{"formula": "In2Al2PSb3", "sg": "R3m", "xc": "PBEsol", "formation energy [eV/atom]": -0.13}
{"formula": "cesium magnesium iodide (CsMgI₃)", "sg": "P6₃/mmc, No. 194", "xc": "HSE06", "theoretical VBM–CBM gap [eV]": 3.99, "experiment": "band gap 4.8 eV (CsNiCl3 type, approximate value)"}
{"formula": "YScAl₆ intermetallic", "sg": "P6̄m2, No. 187", "xc": "PET-OMat-S (machine-learned potential)", "incompressibility [GPa]": 71}
{"formula": "indium zirconium fluoride (In₂ZrF₆)", "sg": "C2/m, No. 12", "case": "uniaxial strain ∥ [100]: +2%", "xc": "PBEsol", "remark": "without LO-TO splitting", "top zone-centre optical mode [1/cm]": 565}
{"formula": "Zr3SiSe", "sg": "Cmcm", "xc": "HSE06", "lowest optical phonon frequency at Γ (imaginary shown as negative) [1/cm]": 81.29}
{"formula": "barium lutetium palladium oxide (Ba₂LuPdO₆)", "sg": "Fm3̄m, No. 225", "xc": "HSEsol", "DOS within ~0.2 eV of E_F [states/eV per atom]": 0.855}
{"formula": "hafnium molybdenum nickel germanide (HfMoNi₂Ge₄)", "sg": "P4mm, No. 99", "xc": "HSE06", "spin polarization ratio near the Fermi energy [%]": -18.42, "highest spin moment of any atom [μ_B]": 0.564}
{"formula": "HfPt₂Se₅Te", "sg": "P3m1, No. 156", "case": "(0001)-plane biaxial strain: -2.4%", "xc": "r²SCAN+D3(BJ)", "lattice parameter along the a axis [Å]": 3.686, "length of lattice vector c [Å]": 17.85, "crystallographic density D_x [g/cm^3]": 8.627, "mean NN distance [Å]": 2.572, "smallest first-neighbour distance of hafnium [Å]": 2.651, "distance from hafnium to the furthest atom in its first coordination sphere [Å]": 2.657}
{"formula": "In₅P₄Sb", "sg": "R3m, No. 160", "xc": "MACE-MPA-0 (machine-learned potential)", "lowest optical phonon frequency at Γ (imaginary shown as negative) [1/cm]": 29.96}
{"formula": "TiRuNiAl intermetallic", "sg": "F4̄3m, No. 216", "xc": "MS2", "volume [Å^3/atom]": 13.1}
{"formula": "YGaAl2N4", "sg": "Pmm2", "xc": "HSE06", "electron band mass [mₑ]": 0.53}
{"formula": "In₂Na₄PSb", "sg": "Amm2, No. 38", "case": "lattice parameters set to Na₄Ag₂PSb values", "xc": "r2SCAN", "DOS within ~0.2 eV of E_F [states/eV per atom]": 0.482}